Simulation summary

NbCr2Se6 [C2/m, #12]
functional: r²SCAN+rVV10
mean spacing of the layers: 5.927 Å

MgWO4 [C2/c]
functional: HSE06+D3
mean spacing of the layers: 6.269 Å

ZrPtSe4 [C2/m]
functional: HSE06+D3
mean spacing of the layers: 6.308 Å

LiAlP2S6 [C2/c, #15]
functional: HSE06+D3
mean spacing of the layers: 5.958 Å

ZrReSe4 [C2/m, #12]
functional: r²SCAN+rVV10
mean spacing of the layers: 6.413 Å

Bi4Sb2Se4Te5 [Cm, #8]
functional: HSE06+D3
mean spacing of the layers: 10.22 Å

CuF3 [C2/m, #12]
functional: HSE06+D3
mean spacing of the layers: 4.569 Å

HfZrVS6 [Cm, #8]
functional: r²SCAN+D3(BJ)
mean spacing of the layers: 5.785 Å

InAlS3 [C2/m, #12]
functional: HSE06+D3
mean spacing of the layers: 10.02 Å

ZrNbSe4 [P2/m, #10]
functional: r²SCAN+D3(BJ)
mean spacing of the layers: 6.186 Å

TaSn3S8 [C2/m, #12]
functional: r²SCAN+D3(BJ)
mean spacing of the layers: 5.878 Å

SnPtSSe3 [Cm, #8]
functional: HSE06+D3
mean spacing of the layers: 5.876 Å

Pt2S3Se [Cm, #8]
functional: HSE06+D3
mean spacing of the layers: 5.181 Å

Bi2In2Sb2Te9 [C2/m, #12]
functional: r²SCAN+D3(BJ)
mean spacing of the layers: 10.31 Å

PdTaF6 [C2/m]
functional: r²SCAN+D3(BJ)
mean spacing of the layers: 3.715 Å

WMoS4 [Pc, #7]
functional: HSE06+D3
mean spacing of the layers: 6.266 Å

Hf2ZrSnS8 [C2/m, #12]
functional: r²SCAN+D3(BJ)
mean spacing of the layers: 5.901 Å

Sn3GeS4Se4 [Pm, #6]
functional: HSE06+D3
mean spacing of the layers: 6.231 Å

In7GaSe8 [Cm, #8]
functional: r²SCAN+D3(BJ)
mean spacing of the layers: 8.392 Å

V2Te3 [C2/m, #12]
functional: r²SCAN+D3(BJ)
mean spacing of the layers: 7.147 Å

TiSn3S2Se6 [Cm, #8]
functional: HSE06+D3
mean spacing of the layers: 6.259 Å

LuInI6 [C2, #5]
functional: HSE06+D3
mean spacing of the layers: 7.151 Å

MgPbBr4 [P2/m, #10]
functional: HSE06+D3
mean spacing of the layers: 6.434 Å

GeBiSbTe4 [C2/m, #12]
functional: r²SCAN+rVV10
mean spacing of the layers: 13.92 Å

N2SI2 [P2_1/c, #14]
functional: r²SCAN+D3(BJ)
mean spacing of the layers: 3.593 Å

Cu2TiTe3 [P21/m]
functional: r²SCAN+D3(BJ)
mean spacing of the layers: 6.751 Å

InGa3Se4 [P2/m]
functional: HSE06+D3
mean spacing of the layers: 8.330 Å

ZnMoO4 [C2/c]
functional: r²SCAN+rVV10
mean spacing of the layers: 6.159 Å

NbOBr2 [C2, #5]
functional: HSE06+D3
mean spacing of the layers: 6.919 Å

SbGaTe3 [P2_1/m, #11]
functional: HSE06+D3
mean spacing of the layers: 11.64 Å

SnGeSSe [P2_1/m, #11]
functional: r²SCAN+rVV10
mean spacing of the layers: 11.21 Å

Pt3Sn2SeS9 [Cm, #8]
functional: r²SCAN+D3(BJ)
mean spacing of the layers: 5.556 Å